crystal	space group	case	method	result
Br2Li4O	#139	(100) surface, 7.8 Å thick layer	WC	electron affinity (EA) 1.8 eV
Hf2N6Sc3Zr	#12	-	HSE	density of electronic states g(E) within roughly 0.4 eV on either side of the Fermi level 0.190 states/eV per atom